Crystal, Symmetry, Case, Functional, Remark, Result
rhombohedral Bi2Te3, R-3m, interstitial Ta, r²SCAN+rVV10, -, Bader charge of the Ta atom (defect charge +5) 1.53 e; Bader charge of the Ta atom (defect charge +4) 1.45 e; Bader charge of the Ta atom (defect charge +3) 1.30 e; Bader charge of the Ta atom (defect charge +1) 1.14 e
Ga3AlP4, #215, "Ta dopant on a Ga site, atomically ordered alloy", DFT-r2SCAN, this charge state isn't settled, Bader charge of the Ta atom (defect charge -1) 1.32 e